Simulation summary

| crystal | space group | case | functional | remark | result |
|---|---|---|---|---|---|
| tetragonal ClCuSSr | #129 | - | OFR2 | - | hole effective mass (harmonic mean over directions) 1.407 m_e |
| hexagonal ordered W0.5Mo0.5N | #187 | - | DFT-r2SCAN | - | elastic tensor component C13 254.4 GPa; elastic tensor component C33 687.6 GPa; elastic tensor component C44 110.8 GPa; Hill-averaged Poisson ratio 0.307; polycrystalline longitudinal sound velocity 6.898 km s⁻¹; shear sound speed (polycrystalline) 3.642 km s⁻¹ |
| tetragonal NO5V | #129 | - | rev-vdW-DF2 | - | E_f -1.06 eV/atom |
| rhombohedral C3HfTa2V | #160 | (0001) in-plane biaxial strain of +1% | PBEsol+DMFT | - | largest lasting magnetic moment of any d shell in the paramagnetic regime 0.283 Bohr magnetons; largest instantaneous d-shell moment m_inst 1.793 Bohr magnetons; effective mass enhancement 1.104 |
| Cu2SiSe3 | Cc | +1.5% biaxial strain in the (010) plane | DFT-r2SCAN | - | theoretical E_gap 0.61 eV |
| rhombohedral CdO4U | #166 | (0001) in-plane biaxial strain of +4.5% | DFT-r2SCAN | without LO-TO splitting | maximum zone-center phonon frequency (no LO-TO splitting) 683 cm⁻¹ |
| monoclinic Au2CuSn4 | #12 | - | DFT-r2SCAN | - | DOS within ~0.2 eV of E_F 0.320 states/eV per atom |
| tetragonal AgPt5 | #123 | (100) in-plane biaxial strain of +1.6% | DFT-PBEsol | - | atomic volume 15.5 Å³/atom |
| Ni3AuSn2 | P6/mmm | P6/mmm order with 33% unlike pairs | DFT-r2SCAN | - | atomic volume 16.5 Å³/atom |
| MgHf2Ni4Al | P-3m1 | - | MACE-MPA-0 (machine-learned potential) | without LO-TO splitting | maximum zone-center phonon frequency (no LO-TO splitting) 363 cm⁻¹ |
| monoclinic Se3Ta2 | #11 | ε_biax = +1.5% in the (100) plane, all other strains zero | DFT-HSE06 | - | DOS within ~0.2 eV of E_F 0.283 states/eV per atom; E_strained − E_unstrained 4.809 meV atom⁻¹; mean in-plane stress σ_∥ (positive = tensile) 2.580 GPa |
| tetragonal ordered RbZn0.5Cd0.5As | #115 | at the lattice parameters of Cs2ZnCdAs2 | M06-SX | - | theoretical E_g^dir 0.335 eV |
| orthorhombic ordered Ba0.25Sr0.75Se0.25Te0.75 | #38 | (010) in-plane biaxial strain of +1% | DFT-HSE06 | - | lattice parameter a 4.762 Å; cell parameter along the b axis 13.36 Å; lattice constant c 9.540 Å; density ρ 4.716 g/cm^3; mean NN distance 3.295 Å; minimum distance from Ba to its nearest neighbors 3.353 Å |
| tetragonal Ca2FNiO3 | #129 | - | DFT-PBEsol | - | compression modulus 130 GPa |
| orthorhombic C2F3N | #36 | 3 GPa | HSE06+D3 | - | effective mass of electrons 1.88 m_e |
| MgRhCo2C | P4/mmm | +1.5% biaxial strain in the (001) plane | DFT-PBEsol | - | E_strained − E_unstrained 7.058 meV atom⁻¹; mean in-plane stress σ_∥ (positive = tensile) 6.596 GPa |
| tetragonal Cl6KRbSn | #82 | - | PET-OMAD-S+D3(BJ) (machine-learned potential) | - | elastic tensor component C44 9.21 GPa; Hill-averaged Poisson ratio 0.321; polycrystalline longitudinal sound velocity 3.017 km s⁻¹; shear sound speed (polycrystalline) 1.549 km s⁻¹; elastic Debye temperature θ_D 174.5 K |
| orthorhombic Al3As3BSb | #38 | - | DFT-r2SCAN | doubtful | effective mass of electrons 0.22 m_e |
| monoclinic AlGaNi2Sn | #8 | - | DFT-PBEsol | - | DOS within ~0.4 eV of E_F 0.256 states/eV per atom; configurational energy (P2/m ordering taken as zero) -12.85 meV atom⁻¹ |
| tetragonal ordered PbSe0.5Te0.5 | #123 | - | GAM | - | configurational energy (Imma ordering taken as zero) 9.785 meV atom⁻¹ |
| cubic BiMnO3 | #221 | - | DFT (LDA) | doubtful: it includes the strain energy of another functional's geometry | E_f -1.67 eV/atom |
| trigonal C2NbZr | #164 | - | DFT-HSE06 | - | E_f -0.85 eV/atom |
| tetragonal CuTa4W5 | #123 | - | EAM (force field) | - | atomic volume 16.3 Å³/atom |
| Pb4S3Te | C2/m | +0.75% uniaxial strain along [100] | DFT-r2SCAN | - | theoretical E_g^dir 0.844 eV |